RaSc2O2 [I4/mmm], (105) surface; r2SCAN+rVV10 (remark: perhaps lowered by a distortion); γ_surf 0.69 J/m^2
Fe-Ga compound Fe8Ga [R-3, rhombohedral], (11-20) surface plane; r²SCAN; γ_surf 2.45 J/m^2